{"compound": "Be on W's site in amorphous W2N", "system": "mean over sites", "method": "PBEsol on r2SCAN geometries", "remark": "not checked against measurements; a learned potential made the glass; some hops end in hardly any well; sites were chosen for an easy hop of the host's atom", "barrier to hop into a neighbouring W vacancy [eV]": 0.90}
{"compound": "substitutional Rh on the W site in amorphous W36Si14N50", "system": "averaged over the different sites", "method": "DFT-r2SCAN", "remark": "not checked against measurements; a learned potential made the glass; other atoms move most in some hops; the glass settled further at some sites; sites were chosen for an easy hop of the host's atom", "barrier to hop into a neighbouring W vacancy [eV]": 1.01}
{"compound": "substitutional Pt on the W site in amorphous WN", "system": "averaged over the different sites", "method": "PBEsol on r2SCAN geometries", "remark": "not checked against measurements; a learned potential made the glass; some hops end in hardly any well; some hops don't start from their lowest state; sites were chosen for an easy hop of the host's atom", "barrier to hop into a neighbouring W vacancy [eV]": 1.00}
{"compound": "substitutional Ag on the W site in amorphous W36Si14N50", "system": "averaged over the different sites", "method": "RPBE on r2SCAN geometries", "remark": "not checked against measurements; a learned potential made the glass; some hops end in hardly any well; the glass settled further at some sites; sites were chosen for an easy hop of the host's atom", "barrier to hop into a neighbouring W vacancy [eV]": 0.44}
{"compound": "substitutional Ru on the W site in amorphous Ru46W28N26", "system": "averaged over the different sites", "method": "DFT-r2SCAN", "remark": "not checked against measurements; a learned potential made the glass; some hops end in hardly any well; only 2 sites gave a value; sites were chosen for an easy hop of the host's atom", "barrier to hop into a neighbouring W vacancy [eV]": 1.26, "activation energy of the vacancy hop relative to W's own (barrier difference less binding) [eV]": -0.05}
{"compound": "La on W's site in amorphous WN", "system": "mean over sites", "method": "RPBE on r2SCAN geometries", "remark": "not checked against measurements; a learned potential made the glass; only 1 site gave a value; sites were chosen for an easy hop of the host's atom", "barrier to hop into a neighbouring W vacancy [eV]": 0.42, "activation energy of the vacancy hop relative to W's own (barrier difference less binding) [eV]": -0.37}
{"compound": "substitutional Mg on the W site in amorphous WN", "system": "averaged over the different sites", "method": "RPBE on r2SCAN geometries", "remark": "not checked against measurements; a learned potential made the glass; other atoms move most in some hops; some hops end in hardly any well; only 2 sites gave a value; sites were chosen for an easy hop of the host's atom", "barrier to hop into a neighbouring W vacancy [eV]": 0.10, "activation energy of the vacancy hop relative to W's own (barrier difference less binding) [eV]": -0.79}
{"compound": "Rh on W's site in amorphous WN", "system": "mean over sites", "method": "PBEsol on r2SCAN geometries", "remark": "not checked against measurements; a learned potential made the glass; some hops end in hardly any well; sites were chosen for an easy hop of the host's atom", "barrier to hop into a neighbouring W vacancy [eV]": 0.80}
{"compound": "substitutional Cu on the W site in amorphous Ru46W28N26", "system": "averaged over the different sites", "method": "RPBE on r2SCAN geometries", "remark": "not checked against measurements; a learned potential made the glass; some hops end in hardly any well; only 2 sites gave a value; sites were chosen for an easy hop of the host's atom", "barrier to hop into a neighbouring W vacancy [eV]": 0.61, "activation energy of the vacancy hop relative to W's own (barrier difference less binding) [eV]": -0.52}
{"compound": "Sn on W's site in amorphous W2C", "system": "mean over sites", "method": "PBEsol on r2SCAN geometries", "remark": "not checked against measurements; a learned potential made the glass; only 1 site gave a value; sites were chosen for an easy hop of the host's atom", "barrier to hop into a neighbouring W vacancy [eV]": 0.61, "activation energy of the vacancy hop relative to W's own (barrier difference less binding) [eV]": 0.17}
{"compound": "substitutional Ir on the W site in amorphous WN", "system": "averaged over the different sites", "method": "DFT-r2SCAN", "remark": "not checked against measurements; a learned potential made the glass; sites were chosen for an easy hop of the host's atom", "barrier to hop into a neighbouring W vacancy [eV]": 0.99}
{"compound": "substitutional Au on the W site in amorphous W2C", "system": "averaged over the different sites", "method": "PBEsol on r2SCAN geometries", "remark": "not checked against measurements; a learned potential made the glass; some hops end in hardly any well; only 2 sites gave a value; sites were chosen for an easy hop of the host's atom", "barrier to hop into a neighbouring W vacancy [eV]": 0.55}
{"compound": "substitutional Ga on the W site in amorphous W2N", "system": "averaged over the different sites", "method": "RPBE on r2SCAN geometries", "remark": "not checked against measurements; a learned potential made the glass; some hops end in hardly any well; only 1 site gave a value; sites were chosen for an easy hop of the host's atom", "barrier to hop into a neighbouring W vacancy [eV]": 2.02, "activation energy of the vacancy hop relative to W's own (barrier difference less binding) [eV]": -0.88}